{"compound": "[Ce(H2O)9]⁴⁺ ion in water", "system": "tricapped trigonal prismatic, singlet", "method": "ωB97M-V/SMD//B3LYP-D4 with no outer waters", "Ce charge in Knizia's intrinsic atomic orbital scheme [e]": 1.57, "mean IAO partial charge on the H₂O ligands [e]": 0.27, "net atomic charge of the most positive H from IAO population analysis [e]": 0.445}
{"compound": "[Ce(H2O)8]³⁺(aq)", "system": "square antiprismatic, doublet", "method": "ωB97M-V/SMD//B3LYP-D4 with no outer waters", "Ce charge in Knizia's intrinsic atomic orbital scheme [e]": 1.59, "mean IAO partial charge on the H₂O ligands [e]": 0.18, "net atomic charge of the most positive H from IAO population analysis [e]": 0.432, "net spin population (α − β) on Ce": 1.00}